{"formula": "YCoFeSiGe", "sg": "Pmn21", "case": "2 + 2 superlattice", "xc": "r2SCAN", "average nearest-neighbor distance around Si (CN = 5) [Å]": 2.318}
{"formula": "inverse Heusler Fe2CoSi", "sg": "F-43m", "xc": "OFR2", "reflectivity at 589 nm [%]": 62.56, "refractive index at 589 nm": 3.430, "k (589 nm)": 4.126, "refractive index at 193 nm": 2.050, "k (193 nm)": 1.998}
{"formula": "Ga2Se2Te", "sg": "I41md", "xc": "SevenNet-0 (machine-learned potential)", "enthalpy of formation [eV/atom]": -0.5}
{"formula": "Hf4RuRh3", "sg": "Amm2", "xc": "PET-OMat-S (machine-learned potential)", "V/N [Å³/atom]": 18}